Calculated properties

With SevenNet-0 (machine-learned potential), we obtain for orthorhombic barium gold oxide BaAuO2 [#65] (remark: without LO-TO splitting) a top optical phonon of 526 cm-1. With HSE06, we obtain for CsRbWO4 [I-4] an energy of formation of -2.17 eV/atom. With MS2, we obtain for CdHg2S2Se [Cmc21] (at 4.5 GPa) a calculated band gap of 0.25 eV. With PBEsol+DMFT, we obtain for TiPt2Al5 [P2/m] a largest lasting moment of a d shell in the paramagnet of 0.224 μB, a largest instantaneous moment of a d shell of 1.619 μB and a mass enhancement of the quasiparticles of 1.096. With HSE03, we obtain for TiMnIrRu [P4/nmm] (remark: doubtful: it includes the strain energy of another functional's geometry) an energy relative to the F-43m order of -20.76 meV/atom. Calculations on tetragonal AlAuGeSe4 [#82] with HSEsol yield a calculated band gap of 1.87 eV. Calculations on monoclinic strontium oxide SrO4 [#15] (+3.6% shear strain between [100] and [010]) with PBEsol yield a density of states within about 0.2 eV of the Fermi level of 1.051 states/eV per atom, an energy relative to the unstrained cell of 0.881 meV/atom and a shear stress of 0.688 GPa. With PBEsol, we obtain for orthorhombic Ba-Au-Ga compound BaAuGa [#62] an energy of formation of -0.60 eV/atom. With PET-OMat-S (machine-learned potential), we obtain for KCO2H [Cmcm] (-1% biaxial strain in the (100) plane) a volume of 14.5 Å³/atom. With r²SCAN+D3(BJ), we obtain for simple cubic P a density of 3.649 g/cm³, a mean distance to the nearest neighbour of 2.416 Å, a lattice constant a of 2.416 Å and a mean distance from the P site to its first shell of neighbours of 2.416 Å. Experimentally, P (yellow (white) phosphorus, I-43m) has a density of 1.82 g/cm³ (293 K). Calculations on tetragonal Y-Pd-Cu-Ga compound Y2PdCu3Ga4 [#115] with PET-OMat-S (machine-learned potential) yield an energy of formation of -0.53 eV/atom. With rev-vdW-DF2, we obtain for ZrPt4S7Se3 [P3m1] (+1.6% biaxial strain in the (0001) plane, other dimensions held) a calculated band gap of 0.00 eV.